DFT results

## Ir_Ni substitutional defect in amorphous Ni50Zr50, mean over sites
RPBE on r2SCAN geometries results
remark: not checked against measurements; a learned potential made the glass; only 2 sites gave a value; sites were chosen for an easy hop of the host's atom
solute–vacancy binding energy for an adjacent Ni vacancy (positive = attraction): 0.06 eV
E_m (hop into adjacent Ni vacancy): 0.38 eV

## Al on Ni's site in amorphous Ni55W45, mean over sites
RPBE on r2SCAN geometries results
remark: not checked against measurements; a learned potential made the glass; only 2 sites gave a value; sites were chosen for an easy hop of the host's atom
solute–vacancy binding energy for an adjacent Ni vacancy (positive = attraction): -0.07 eV